compound  symmetry  method  mean free path of electrons at 300 K in r2SCAN, with any correction for spin-orbit coupling [nm]  phonon-limited resistivity at 300 K [μΩ cm]
rhombohedral MgSc$_{2}$O  R$\bar{3}$m  phonons alone in r2SCAN, at 300 K  4.6  49.83